Calculated properties

Sodium at the carbon position in zinc-blende carborundum (charge state +3, Na relaxed off-center) was studied in PBEsol (partly with r2SCAN force constants) + T-matrix (remark: not checked against measurements; the defect's scattering is probably a little low; a weak resonance can come from the cell's size; from a small supercell, whose images affect the defect strongly; rough, as a distortion around the defect is nearly unstable), where its resonant phonon-scattering frequency equals 2.3 THz.